{"formula": "m-ZrO2 (space group P21/c) with substitutional Ga at 12.5% of cation sites and F at 6.25% of anion sites", "case": "stress-free, one quasi-random Zr28Ga4O60F4 cell", "xc": "r²SCAN+rVV10", "Z*(Ga), mean [e]": 3.54, "Z*(Zr), mean [e]": 5.21, "Z*(O), mean [e]": -2.56, "Z*(F), mean [e]": -1.54}
{"formula": "OH⁻ + GeF2 fragmentation channel in DEA to gaseous GeF2(OH)", "xc": "ωB97M-V//ωB97X-D3(BJ)", "remark": "not checked against measurements", "minimum energy thermochemically required for the reaction at 0 K [eV]": 0.13}
{"formula": "polar Pca2₁ phase of ZrO2 with 6.25 cat.% Ga and 6.25 cat.% Nb", "case": "stress-free, one quasi-random Zr28Ga2Nb2O64 cell", "xc": "r²SCAN+rVV10", "remark": "not checked against measurements", "tr(ε_∞)/3": 5.10}
{"formula": "perovskite SrTiO3", "case": "(110) film at +1% biaxial strain, space group Cc", "xc": "r²SCAN+rVV10", "remark": "not checked against measurements; its symmetry isn't settled", "normalized projection of the VBM onto O atoms": 0.98, "titanium character of the conduction-band-edge states": 0.94}
{"formula": "amorphous HfO2 with 6.7 OH/nm²", "case": "tetrakis(dimethylamido)hafnium adsorbed on a full inhibitor layer of 1,2,4-triazole (bound by triazole + OH* → C2H2N3* + H2O; 4.2 per nm²), less one molecule per cell,, 1.19 nm² cell, gas at 10 Pa", "xc": "transition-state theory on optB88-vdW//r²SCAN+rVV10", "remark": "not checked against measurements; one patch of a glass that a learned potential made; with estimated vibrations", "log10 of the equilibrium fractional coverage by the intact molecule at 250 °C, ignoring reactions": -9.5}
{"formula": "interstitial Sb in amorphous SiO2", "case": "charge 0, mean over cells' lowest sites", "xc": "DFT-r2SCAN", "remark": "this method missed its lab check; a learned potential made the glass", "nearest-neighbor distance of Sb [Å]": 2.81}
{"formula": "calcium gallium nitride (CaGaN)", "sg": "P4/nmm", "case": "r2SCAN structure", "xc": "PBEsol + Boltzmann transport with a constant mean free path", "remark": "the same calculation in r2SCAN missed its lab check; so anisotropic that a polycrystal's value can lie far from the mean", "295 K Hall concentration (unsigned, from the mean Hall coefficient) [×10²² cm⁻³]": 0.965, "295 K Hall mobility per nm of MFP [cm2/V·s]": 2.57}
{"formula": "Cu(111) (clean surface)", "case": "reaction [C2H3O2]* + Ru(dmbd)(CO)3 → [C2H3O2]Ru(dmbd)(CO)2* + CO (Ru(dmbd)(CO)3 = tricarbonyl(2,3-dimethylbutadiene)ruthenium) at a full inhibitor layer of acetic acid (bound by AcOH → C2H3O2* + ½ H2; 6.7 per nm²), 1.48 nm² cell, gas at 10 Pa", "xc": "transition-state theory on r²SCAN+rVV10", "remark": "not checked against measurements; an unconfirmed saddle; with estimated vibrations", "log10 of the net turnover frequency in s⁻¹ at 150 °C, neglecting competing reactions": -23.2, "log10 of the net turnover frequency in s⁻¹ at 250 °C, neglecting competing reactions": -19.5, "log10 of the net turnover frequency in s⁻¹ at 350 °C, neglecting competing reactions": -16.9}
{"formula": "reaction Rh(EtCp)* + O* → Rh* + cyclo[C(CH2CH3)(O)CHCHCHCH]* on Rh(111)", "xc": "RPBE//rev-vdW-DF2", "remark": "this method puts whole depositions too far uphill", "reaction energy with each species adsorbed separately [eV]": 1.65}
{"formula": "zinc-blende SiGe", "sg": "F-43m", "case": "Fe on Si's site, an ordered alloy, net spin 4 μB at charge 0 and 5 μB at charge -1", "xc": "DD-r²SCAN", "remark": "the spin is unsure; such values missed their lab check", "vertical emission energy for recombination of a conduction band electron with the defect in charge state 0 [eV]": 0.82, "vertical photoionization energy for electron emission from charge state -1 [eV]": 0.90, "vertical emission energy for radiative capture of a hole by the defect in charge state -1 [eV]": 0.20, "Franck-Condon photoionization energy for hole release from charge 0 [eV]": 0.27}
{"formula": "single platinum adatom on the silicon (100)-(2×1) surface with one hydrogen atom bonded to every dimer atom", "case": "including any reaction with the surface", "xc": "DFT-PBEsol", "remark": "the same calculation in r2SCAN+rVV10 missed its lab check; it reacts with the surface, and a lower structure may well be missing; the program warned about an electronic state", "single-atom adsorption strength relative to the gas-phase atom (higher = more strongly bound) [eV]": 5.21}
{"formula": "second transition state in the aqueous cleavage of the Ge-N bond of Ge(OH)3-NHGe(OH)3 (a cluster model of the oxidised surface of a nitride of Ge) by H2O2 (keeping its O-O bond)", "case": "3 further explicit waters, etchant at 1 mol/L, associative path; at this point: H transfer", "xc": "B3LYP-D4/C-PCM", "Ge-N bond distance (bond to the leaving group) [Å]": 1.928, "imaginary frequency magnitude [cm-1]": 804}
{"formula": "Hf2CuSi4", "sg": "Cmcm", "case": "r2SCAN structure, axes c < a < b", "xc": "DFT-r2SCAN", "mean Fermi velocity v_F [×10⁵ m/s]": 5.91}
{"formula": "an isolated pair of neutral H and Sc atoms", "case": "lowest electronic state found, head-on collision, by centre-of-mass energy", "xc": "scalar-relativistic CCSD(T)", "remark": "not checked against measurements", "r_min at 1 eV [Å]": 1.183, "r_min at 3 eV [Å]": 1.078, "r_min at 10 eV [Å]": 0.874, "r_min at 30 eV [Å]": 0.652, "r_min at 100 eV [Å]": 0.4401, "r_min at 300 eV [Å]": 0.2757}
{"formula": "bare Ir(111)", "case": "surface Ir atom (bonded to H and 9 Ir; level with the adsorbate-free surface's top heavy atom; one of 2 alike) beside reacted SiH(NMe2)3 (split into C6H18N3Si (on Ir) and H (on Ir)), coverage 0.98 per nm²", "xc": "r²SCAN+rVV10", "remark": "other products may be lower", "interatomic distance between bonded Ir and H atoms [Å]": 1.88, "shortest Ir–Ir bond length [Å]": 2.65, "Ir-Ir bond length (max) [Å]": 2.78}
{"formula": "[Cr(OH)2(H2O)3](aq)", "case": "square pyramidal, quintet", "xc": "ωB97M-V/SMD//B3LYP-D4 with no outer waters", "Wiberg index for the chromium–hydroxide bond": 0.41, "lowest Cr–O(H2O) WBI": 0.09, "largest Cr–water Wiberg bond order": 0.24}
{"formula": "Al3Ni", "sg": "Pnma", "case": "0.2 at.% excess Al", "xc": "r²SCAN + transition-state theory with r²SCAN vibrations", "remark": "this method missed its lab check on diffusion in compounds; leaves out a mechanism that could be faster; a lower path may exist", "diffusion activation energy Q of Al along [010] for net transport, not tracer diffusion, at 300 °C [eV]": 2.14, "log10 of the mass-transport (non-tracer) diffusion coefficient of Al along the b axis in cm²/s at 100 °C": -30.5, "log10 of the mass-transport (non-tracer) diffusion coefficient of Al along the b axis in cm²/s at 300 °C": -20.4, "log10 of the mass-transport (non-tracer) diffusion coefficient of Al along the b axis in cm²/s at 400 °C": -17.6, "pre-exponential factor of the net-transport (non-tracer) diffusion coefficient of Al along the b axis [cm²/s]": 0.02, "ΔV* for Al diffusion ∥ b (net transport, not tracer) [atomic volumes]": 0.08}
{"formula": "TaN", "sg": "P-6m2", "case": "free-standing 1.14 nm diameter [2-1-10] nanowire, 28 atoms per repeat, as Ta14N14, 300 K, current along the wire", "xc": "DFT-r2SCAN", "remark": "not checked against measurements; magnetic here, unlike the bulk, perhaps spuriously", "ballistic conductance at E − E_F = -0.2 eV [G₀]": 4.96, "ballistic conductance at E − E_F = -0.1 eV [G₀]": 4.80, "ballistic conductance at E − E_F = +0.1 eV [G₀]": 4.89, "ballistic conductance at E − E_F = +0.2 eV [G₀]": 4.01}
{"formula": "bilayer of α-In2Se3-type Ga2Se3 (fourfold side down) in AbBcA AcCbA stacking", "case": "sites lettered from the bottom, anions in capitals", "xc": "DFT (LDA)", "remark": "not checked against measurements; rough, as the gap is nearly or fully closed", "energy relative to AbBcA BaAcB stacking [meV per unit cell]": 69.12, "distance from the top atomic plane of the lower layer to the bottom atomic plane of the upper layer [Å]": 3.809, "electrostatic potential offset between vacuum plateaus (top minus bottom) [mV]": -2135.3}
{"formula": "[Au(NO3)(H2O)3]²⁺(aq)", "case": "square planar, singlet, ligand bound by 1 O; ligand, in any protonation state: nitrate", "xc": "B3LYP-D4/C-PCM with 12 explicit outer waters", "average Au–O(ligand) bond length [Å]": 2.010, "average Au–OH₂ bond length [Å]": 2.002, "number of H-bonds donated to outer-shell waters": 6, "number of HOH···solute hydrogen bonds from the outer waters": 2}
{"formula": "the aqueous oxidation of the Si-P bond of SiH2(OH)-PH2 (a cluster model of phosphorus-doped silicon) by peracetic acid", "case": "3 further explicit waters, etchant at 1 mol/L, multistep oxidation", "xc": "ωB97M-V/SMD//B3LYP-D4", "remark": "this method missed its lab check", "reactant complex (RC) electronic energy relative to infinitely separated reactants [kJ mol⁻¹]": -33.9, "electronic energy of the first transition state relative to the separated reactants (P-O forms and O-O breaks) [kJ/mol]": 44.0, "electronic energy of the first intermediate relative to the separated reactants (with the bond whole after the oxidant has split) [kJ/mol]": -338.6, "electronic energy at the second saddle point (forming Si···O bond) with the separated reactants taken as zero [kJ mol⁻¹]": -326.7, "electronic energy of the second intermediate relative to the separated reactants (adduct after the oxidant has split) [kJ/mol]": -393.8, "electronic energy of the third intermediate relative to the separated reactants (with the bond whole after the oxidant has split) [kJ/mol]": -363.6}
{"formula": "gas-phase EI fragmentation pathway SnBr2 + e⁻ → SnBr + Br⁺ + 2e⁻", "xc": "B2GP-PLYP-D3(BJ)//ωB97X-D3(BJ)", "remark": "not checked against measurements", "minimum energy thermochemically required for the reaction at 0 K [eV]": 15.03}
{"formula": "isolated neutral Cl–Se atom pair", "case": "lowest electronic state found, relative to the separate atoms", "xc": "scalar-relativistic r²SCAN", "remark": "not checked against measurements", "interaction energy ΔE_int at 1.8 Å [eV]": -1.282, "interaction energy ΔE_int at 2 Å [eV]": -2.724}
{"formula": "amorphous InGaZnO4 with 6.9 OH groups/nm²", "case": "Si atom (in ClHSi; bonded to H and Cl, and to 2 O of the surface) of the adsorbed product of the step O-H* + O-SiHCl2* → (O)2SiHCl* + HCl (earlier: SiHCl3 binds at O-H and loses Cl as HCl), coverage 0.86 per nm²", "xc": "r²SCAN+rVV10", "remark": "one small patch, and a learned potential made the glass; the surface is metastable, as it has a lower form; the product may have lower forms", "interatomic distance between bonded Si and H atoms [Å]": 1.47, "interatomic distance between bonded Si and Cl atoms [Å]": 2.12, "adsorbate–surface Si–O bond length [Å]": 1.61, "height above the topmost non-hydrogen atom of the adsorbate-free surface [Å]": 0.4}